DFT results

Calculations on an added N atom (bonded to 3 Si at 1.77 to 1.78 Å; 0.9 Å into the 4H-SiC from the interface at the C face (000-1) of 4H-SiC) at a C dangling bond (backed by three Si) with N in place of the C (charge 0; 0.9 Å into the 4H-SiC from the interface at the C face (000-1) of 4H-SiC) in a stack of 4H-SiC with SiO2 films on its polar faces with HSE06 ΔSCF (remark: atoms' shifts narrowly missed their lab check; one small model of the interface) yield a N 1s XPS peak position in binding energy (4H-SiC VBM at zero, calibrated to one measured peak) of 396.03 eV.

Calculations on the recoil ejection of ZrF from the surface of fluorinated (-111) facet of m-ZrO2 carrying 18.0 F per nm² (kick along the outward normal to the group ZrF as a whole with ligands that it shared with its neighbours, which has 3 Zr-O, 3 Zr-F and 1 F-Zr bonds to the surface and whose Zr lies 2.30 Å below the highest atom, 1.33 nm² cell at 0 K, one trajectory after a recoil of 17.5 eV, the departing fragment being the kicked atoms with any ligands that hung on them, less any that have broken away) with r2SCAN molecular dynamics (remark: may be off, as the trajectory didn't conserve energy well) yield a kinetic energy of the leaving fragment in the normal direction, t = 365.72 fs of 0.73 eV.

Calculations on the band of the antisymmetric Si-C stretch of CH3 bonded to Si (mixed with the symmetric Si-N stretch of NH bonded to two Si; the higher in wavenumber of 2 such; one mode per cell) at the reacting site after the step N-H* + SiMe3(NMe2) → N-SiMe3* + HNMe2 on (101) surface of α-cristobalite SiO2 with 4.9 NH2 groups per nm² (1.6 nm² cell) with rev-vdW-DF2 (remark: one of several forms of this termination; the product may have lower forms) yield a d_avg of the bonds involved in the stretching mode of 1.880 Å.

Calculations on structurally amorphous Ni3Al (melt-quenched, begun with parallel moments) with DFT-PBEsol (remark: a learned potential made the glass) yield a mean local moment magnitude of 0.00 μB and a largest per-atom magnetic moment in magnitude of 0.01 μB.

With r2SCAN molecular dynamics, we obtain for the recoil ejection of F from the surface of H-terminated Si(110) (initially one H per surface Si) with 2.4 H atoms per nm² replaced by F (kick along the outward normal to the F atom, which has 1 F-Si bond to the surface and is outermost, 1.25 nm² cell at 0 K) (remark: not checked against measurements) an estimated outward kinetic energy of the ejected F atom after a recoil of 7.028 eV of 0.14 eV and an estimated outward kinetic energy of the ejected F atom after a recoil of 8.417 eV of 1.88 eV.

Calculations on interstitial Cl diffusion in orthorhombic molybdenum mononitride in #62 (at rest Cl takes a site of N and pushes that atom out) with DFT (r2SCAN) (remark: not checked against measurements; the small cell strains the interstitial, raising its energy; the small cell strains the saddle, raising its energy; an unconverged hop may be higher; a lower path may have been missed) yield a classical migration barrier in the [010] direction (no zero-point correction) of 4.92 eV and a zero-point-corrected activation energy for migration in the [010] direction of 4.91 eV.

Calculations on a Zn atom (bonded to 4 O; 2.62 Å from the defect) at interstitial H (charge +1; as a hydroxyl; nearest metals Zn at 2.2 Å, Zn at 2.6 Å, Ga at 2.7 Å, Ga at 2.8 Å and In at 2.9 Å) in amorphous In-Ga-Zn oxide (In:Ga:Zn = 1:2:1) with DFT (r2SCAN) (remark: such values missed their lab check; a learned potential made the glass) yield a ⁶⁷Zn quadrupole coupling C_Q (eQV_zz/h) of -24.2 MHz and a η (EFG) of 0.64.

Calculations on a random distribution of Cl on the Si sublattice of orthorhombic dinickel silicide in #62 (6.2 per 100 lattice sites, or 19% of the Si sites) with DFT-PBEsol (remark: many defects may have changed form on relaxing) yield a DOS at EF of 0.50 states/(eV atom).